H-adsorbed Ni(110) (θ = 17.7 H/nm², initially adsorbate-free surface), 0.68 nm² supercell; r²SCAN+rVV10 (remark: from a provisional projection; its electronic state is in doubt); average ICOHP of the H-Ni bonds for added H coordinated to 3 Ni: -1.58 eV; mean H-Ni bond order (ICOBI) for added H bonded to 3 Ni: 0.22